Computed values

| compound | space group | case | method | remark | ²⁵Mg Fermi contact term a_iso [MHz] | axial component b of the ²⁵Mg hyperfine tensor (A_∥ = A_iso + 2b) [MHz] |
|---|---|---|---|---|---|---|
| MgO | Fm-3m | C on O's site, charge +2, spin 1, about C2v symmetry, nucleus: Mg with 6 O at 2.02 to 2.38 Å, 3.18 Å from the atom with the most spin, mean of 2 alike | PBEsol on HSE06 geometries | this charge is never the stable one; the isotropic part lacks core polarization | -1.07 | -0.21 |